First-principles data

an isolated pair of neutral W and Hg atoms, lowest electronic state found, relative to the separate atoms; scalar-relativistic Hartree-Fock (remark: not checked against measurements); interatomic potential at 0.45 Å 7794.3 eV; interatomic potential at 0.5 Å 5448.5 eV; interatomic potential at 0.6 Å 2785.4 eV; interatomic potential at 0.7 Å 1542.9 eV; interatomic potential at 0.8 Å 894.0 eV; interatomic potential at 0.9 Å 535.9 eV
amorphous oxide with a metal composition of In:Ga:Zn = 1:3:6, Ga atom (with a share of the trapped electrons; neighbours O at 1.82, 1.90 and 1.91 Å; nearest metal Ga at 2.35 Å; 6.42 Å from the defect) at interstitial H (charge -1; as a hydroxyl; nearest metals Zn at 2.3 Å, Zn at 2.4 Å, Ga at 2.4 Å, Zn at 2.7 Å and Zn at 2.9 Å); r²SCAN (remark: not checked against measurements; a learned potential made the glass; metals trap two of the electrons, and in HSE06 such forms are almost never as stable as charge +1; without the cell's charged background, about 0.2 eV higher per unit of positive charge; with the core hole its sign may differ); initial-state gallium 1s core-electron binding energy minus its mean value in the film without defects 0.00 eV; initial-state ΔBE(Ga 1s) vs. the same atom without the defect -0.37 eV
gas-phase reaction InH3 + HF → InH2F + H2; PBE0-D3(BJ) (remark: not checked against measurements); ΔH(298 K) of reaction -59.3 kJ/mol; reaction entropy at a temperature of 298 K and a pressure of 1 bar -7 J/(mol K)
O vacancy in amorphous In–Ga–Zn–O with a cation ratio In:Ga:Zn of 5:1:3, mean over samples; HSE06 (relaxed in HSE06) (remark: a learned potential made the glass; not checked against measurements); long-range diffusion barrier relative to the most stable site, q = +2 1.43 eV
polar Pca2₁ ZrO$_2$ containing Ca on 6.25% of cation sites together with compensating O-site vacancies on 3.12% of O sites, stress-free, one quasi-random Zr30Ca2O62 cell, single domain, axis 1 the long one and 3 along the polarization as counted from fluorite; r2SCAN+rVV10 (remark: not checked against measurements; the polar phase is strongly distorted); d33 0.9 pm/V; d31 7.1 pm/V; d32 -5.2 pm/V; d15 4.4 pm/V; d24 12.8 pm/V; d33,f (clamped film, along c) 1.02 pm/V
ZrO$_2$:Ge (Pca2₁, Ge on 6.25% of cation sites), clamped to the polar phase's (001) plane at +2% biaxial strain, in its own lowest orientation, one quasi-random Zr30Ge2O64 cell; DFT-LDA (remark: not checked against measurements); ΔE vs. polar Pca21 film -9.5 meV per formula unit
one Ne atom on free-standing graphene with a six-atom hole (one ring), in its physisorption well; RPBE-D3(0) on r2SCAN+rVV10 geometries; size of the largest atomic moment that opposes the main one (in its PAW sphere) 0.52 μB; size of the largest atomic moment (in its PAW sphere) 0.52 μB
bixbyite In$_2$O$_3$, complex formed by N replacing O and N replacing O, in its lowest form at each charge; DD-r2SCAN (remark: the supercell may bias an open shell's anisotropy; not checked against measurements); biaxial strain coefficient of the defect formation energy ((001) plane, tensile positive), lowest value over all orientations, charge state +3, Fermi energy at the valence-band edge -191 meV/%; max. slope of formation energy vs. (001) biaxial tensile strain across orientational variants of the defect, q = +3, E$_F$ = VBM -102 meV/%; rate of change of the formation energy with uniaxial-stress tensile strain along [110], q = +3, Fermi energy at the valence band edge, lowest value over orientations -71 meV/%; upper limit over orientations of the formation energy vs. tensile strain slope, uniaxial stress along [110], charge +3, Fermi energy at the valence band edge 1 meV/%